According to r2SCAN shifted to the HSE06 gap, InScTl2F6 [R-3] has an onset of direct absorption at 1 per μm of 4.08 eV, a calculated onset above band gap of 0.65 eV, an onset of direct absorption at 10 per μm of 4.11 eV, a direct absorption at 589 nm of 0.00 per μm and an efficiency of an ideal solar cell 0.5 μm thick by direct absorption of 0.0 %. At the r2SCAN shifted to the HSE06 gap level, VTaO5 [P2_1/c] shows an onset of direct absorption at 1 per μm of 4.01 eV, a calculated onset above band gap of 0.40 eV, an onset of direct absorption at 10 per μm of 4.34 eV, a direct absorption at 589 nm of 0.00 per μm and an efficiency of an ideal solar cell 0.5 μm thick by direct absorption of 0.2 %. According to r2SCAN+rVV10 shifted to the HSE06 gap, C20H12FeN8Pt [P-1] has an onset of direct absorption at 1 per μm of 2.93 eV, a calculated onset above band gap of 0.09 eV, an onset of direct absorption at 10 per μm of 3.35 eV, a direct absorption at 589 nm of 0.00 per μm and an efficiency of an ideal solar cell 0.5 μm thick by direct absorption of 5.4 %. At the r2SCAN shifted to the HSE06 gap level, LaZnAl11O19 [P63mc] shows an onset of direct absorption at 1 per μm of 7.03 eV, a calculated onset above band gap of 0.19 eV, an onset of direct absorption at 10 per μm of 7.41 eV, a direct absorption at 589 nm of 0.00 per μm and an efficiency of an ideal solar cell 0.5 μm thick by direct absorption of 0.0 %. According to r2SCAN+U shifted to the HSE06 gap, rubidium hexafluoromanganate(IV) [P6_3mc] has an onset of direct absorption at 1 per μm of 5.80 eV, a calculated onset above band gap of 0.03 eV, an onset of direct absorption at 10 per μm of 6.56 eV, a direct absorption at 589 nm of 0.00 per μm and an efficiency of an ideal solar cell 0.5 μm thick by direct absorption of 0.0 %. At the r2SCAN shifted to the HSE06 gap+SOC level, NpK2CsO5 [Immm] shows an onset of direct absorption at 1 per μm of 2.86 eV, a calculated onset above band gap of 0.15 eV, an onset of direct absorption at 10 per μm of 4.08 eV, a direct absorption at 589 nm of 0.00 per μm and an efficiency of an ideal solar cell 0.5 μm thick by direct absorption of 5.5 %. At the r2SCAN+rVV10 shifted to the HSE06 gap level, CuNaCl3 [P-1] shows an onset of direct absorption at 1 per μm of 2.94 eV, a calculated onset above band gap of 0.01 eV, an onset of direct absorption at 10 per μm of 3.10 eV, a direct absorption at 589 nm of 0.00 per μm and an efficiency of an ideal solar cell 0.5 μm thick by direct absorption of 5.0 %. According to r2SCAN+U shifted to the HSE06 gap, TaTiFeO6 [P4_2nm] has an onset of direct absorption at 1 per μm of 3.75 eV, a calculated onset above band gap of 0.31 eV, an onset of direct absorption at 10 per μm of 4.07 eV, a direct absorption at 589 nm of 0.00 per μm and an efficiency of an ideal solar cell 0.5 μm thick by direct absorption of 0.6 %. At the r2SCAN shifted to the HSE06 gap level, K2EuWO8P [Ibca] shows an onset of direct absorption at 1 per μm of 3.55 eV, a calculated onset above band gap of 0.01 eV, an onset of direct absorption at 10 per μm of 3.75 eV, a direct absorption at 589 nm of 0.00 per μm and an efficiency of an ideal solar cell 0.5 μm thick by direct absorption of 1.0 %. At the r2SCAN shifted to the HSE06 gap level, calcium magnesium pyrophosphate [P-1] shows an onset of direct absorption at 1 per μm of 8.05 eV, a calculated onset above band gap of 0.84 eV, an onset of direct absorption at 10 per μm of 8.98 eV, a direct absorption at 589 nm of 0.00 per μm and an efficiency of an ideal solar cell 0.5 μm thick by direct absorption of 0.0 %. At the r2SCAN shifted to the HSE06 gap level, Mo2BiAgO8 [I-4] shows an onset of direct absorption at 1 per μm of 3.54 eV, a calculated onset above band gap of 0.10 eV, an onset of direct absorption at 10 per μm of 3.74 eV, a direct absorption at 589 nm of 0.00 per μm and an efficiency of an ideal solar cell 0.5 μm thick by direct absorption of 1.1 %. At the r2SCAN shifted to the HSE06 gap level, CsLiCdO2 [C2/m] shows an onset of direct absorption at 1 per μm of 3.01 eV, a calculated onset above band gap of 0.11 eV, an onset of direct absorption at 10 per μm of 3.94 eV, a direct absorption at 589 nm of 0.00 per μm and an efficiency of an ideal solar cell 0.5 μm thick by direct absorption of 4.3 %. At the r2SCAN+rVV10 shifted to the HSE06 gap level, AlHgNaCl6 [C2] shows an onset of direct absorption at 1 per μm of 5.18 eV, a calculated onset above band gap of 0.33 eV, an onset of direct absorption at 10 per μm of 6.13 eV, a direct absorption at 589 nm of 0.00 per μm and an efficiency of an ideal solar cell 0.5 μm thick by direct absorption of 0.0 %. At the r2SCAN+rVV10 shifted to the HSE06 gap level, Rb2NaNbSe4 [Fddd] shows an onset of direct absorption at 1 per μm of 2.95 eV, a calculated onset above band gap of 0.19 eV, an onset of direct absorption at 10 per μm of 3.12 eV, a direct absorption at 589 nm of 0.00 per μm and an efficiency of an ideal solar cell 0.5 μm thick by direct absorption of 5.6 %. At the r2SCAN+rVV10 shifted to the HSE06 gap level, RbKTcBr6 [P-31c] shows an onset of direct absorption at 1 per μm of 2.87 eV, a calculated onset above band gap of 0.01 eV, an onset of direct absorption at 10 per μm of 2.93 eV, a direct absorption at 589 nm of 0.00 per μm and an efficiency of an ideal solar cell 0.5 μm thick by direct absorption of 6.2 %. According to r2SCAN+U shifted to the HSE06 gap, CaTiO(PO4) [C2/c] has an onset of direct absorption at 1 per μm of 4.81 eV, a calculated onset above band gap of 1.83 eV, an onset of direct absorption at 10 per μm of 5.74 eV, a direct absorption at 589 nm of 0.00 per μm and an efficiency of an ideal solar cell 0.5 μm thick by direct absorption of 1.0 %. According to r2SCAN+rVV10 shifted to the HSE06 gap, BiCaTlCl6 [P-31c] has an onset of direct absorption at 1 per μm of 4.48 eV, a calculated onset above band gap of 0.08 eV, an onset of direct absorption at 10 per μm of 4.78 eV, a direct absorption at 589 nm of 0.00 per μm and an efficiency of an ideal solar cell 0.5 μm thick by direct absorption of 0.0 %. At the r2SCAN+U shifted to the HSE06 gap level, NaMnVO4 [Pnma] shows an onset of direct absorption at 1 per μm of 3.60 eV, a calculated onset above band gap of 0.03 eV, an onset of direct absorption at 10 per μm of 3.65 eV, a direct absorption at 589 nm of 0.00 per μm and an efficiency of an ideal solar cell 0.5 μm thick by direct absorption of 0.9 %. At the r2SCAN+U+rVV10 shifted to the HSE06 gap level, TiZnRbCl6 [C2] shows an onset of direct absorption at 1 per μm of 2.86 eV, a calculated onset above band gap of 0.02 eV, an onset of direct absorption at 10 per μm of 4.81 eV, a direct absorption at 589 nm of 0.00 per μm and an efficiency of an ideal solar cell 0.5 μm thick by direct absorption of 1.5 %. According to r2SCAN+U shifted to the HSE06 gap, VMnF4 [P2_1/c] has an onset of direct absorption at 1 per μm of 4.61 eV, a calculated onset above band gap of 1.39 eV, an onset of direct absorption at 10 per μm of 8.19 eV, a direct absorption at 589 nm of 0.00 per μm and an efficiency of an ideal solar cell 0.5 μm thick by direct absorption of 0.1 %. At the r2SCAN+U shifted to the HSE06 gap level, CoNa2O3 [C2/m] shows an onset of direct absorption at 1 per μm of 2.86 eV, a calculated onset above band gap of 0.12 eV, an onset of direct absorption at 10 per μm of 3.22 eV, a direct absorption at 589 nm of 0.00 per μm and an efficiency of an ideal solar cell 0.5 μm thick by direct absorption of 5.9 %. At the r2SCAN+rVV10 shifted to the HSE06 gap level, ThAlCsS4 [P2_1/m] shows an onset of direct absorption at 1 per μm of 3.66 eV, a calculated onset above band gap of 0.43 eV, an onset of direct absorption at 10 per μm of 4.03 eV, a direct absorption at 589 nm of 0.00 per μm and an efficiency of an ideal solar cell 0.5 μm thick by direct absorption of 0.7 %. At the r2SCAN shifted to the HSE06 gap level, MgCa2O3 [P-3m1] shows an onset of direct absorption at 1 per μm of 6.03 eV, a calculated onset above band gap of 0.30 eV, an onset of direct absorption at 10 per μm of 6.09 eV, a direct absorption at 589 nm of 0.00 per μm and an efficiency of an ideal solar cell 0.5 μm thick by direct absorption of 0.0 %. According to r2SCAN+rVV10 shifted to the HSE06 gap, C16H18BrNO2 [P21] has an onset of direct absorption at 1 per μm of 5.14 eV, a calculated onset above band gap of 0.01 eV, an onset of direct absorption at 10 per μm of 5.29 eV, a direct absorption at 589 nm of 0.00 per μm and an efficiency of an ideal solar cell 0.5 μm thick by direct absorption of 0.0 %. According to r2SCAN shifted to the HSE06 gap, Li2CsF3 [Cmcm] has an onset of direct absorption at 1 per μm of 8.90 eV, a calculated onset above band gap of 0.10 eV, an onset of direct absorption at 10 per μm of 9.65 eV, a direct absorption at 589 nm of 0.00 per μm and an efficiency of an ideal solar cell 0.5 μm thick by direct absorption of 0.0 %. At the r2SCAN+rVV10 shifted to the HSE06 gap level, C10H9NO6Zn [P-1] shows an onset of direct absorption at 1 per μm of 4.67 eV, a calculated onset above band gap of 0.06 eV, an onset of direct absorption at 10 per μm of 4.91 eV, a direct absorption at 589 nm of 0.00 per μm and an efficiency of an ideal solar cell 0.5 μm thick by direct absorption of 0.0 %. At the r2SCAN+rVV10 shifted to the HSE06 gap level, C8H5KO4 [Pca2_1] shows an onset of direct absorption at 1 per μm of 4.70 eV, a calculated onset above band gap of 0.02 eV, an onset of direct absorption at 10 per μm of 4.77 eV, a direct absorption at 589 nm of 0.00 per μm and an efficiency of an ideal solar cell 0.5 μm thick by direct absorption of 0.0 %. At the r2SCAN shifted to the HSE06 gap+SOC level, CsTlB2Cl8 [R-3] shows an onset of direct absorption at 1 per μm of 5.31 eV, a calculated onset above band gap of 0.00 eV, an onset of direct absorption at 10 per μm of 5.44 eV, a direct absorption at 589 nm of 0.00 per μm and an efficiency of an ideal solar cell 0.5 μm thick by direct absorption of 0.0 %. According to r2SCAN+rVV10 shifted to the HSE06 gap, C14H9ClN2O2 [P2_1] has an onset of direct absorption at 1 per μm of 3.88 eV, a calculated onset above band gap of 0.06 eV, an onset of direct absorption at 10 per μm of 3.89 eV, a direct absorption at 589 nm of 0.00 per μm and an efficiency of an ideal solar cell 0.5 μm thick by direct absorption of 0.1 %. At the r2SCAN shifted to the HSE06 gap level, NpCs2O2F4 [C2/m] shows an onset of direct absorption at 1 per μm of 6.48 eV, a calculated onset above band gap of 2.25 eV, an onset of direct absorption at 10 per μm of 6.63 eV, a direct absorption at 589 nm of 0.00 per μm and an efficiency of an ideal solar cell 0.5 μm thick by direct absorption of 0.0 %. At the r2SCAN shifted to the HSE06 gap level, Rb2TlF3 [C2/m] shows an onset of direct absorption at 1 per μm of 5.44 eV, a calculated onset above band gap of 0.28 eV, an onset of direct absorption at 10 per μm of 5.54 eV, a direct absorption at 589 nm of 0.00 per μm and an efficiency of an ideal solar cell 0.5 μm thick by direct absorption of 0.0 %. According to r2SCAN shifted to the HSE06 gap, CaK4F6 [R-3c] has an onset of direct absorption at 1 per μm of 8.42 eV, a calculated onset above band gap of 0.02 eV, an onset of direct absorption at 10 per μm of 9.27 eV, a direct absorption at 589 nm of 0.00 per μm and an efficiency of an ideal solar cell 0.5 μm thick by direct absorption of 0.0 %.